Computed values

At the r2SCAN level, ZrO2 in P21/c (baddeleyite structure, axes a < b < c, β = 99°, in shear on (011) along [100], other stresses relaxed) shows a bond distance r_Zr–O (bond with the largest elongation, shear strain 14%) of 2.506 Å.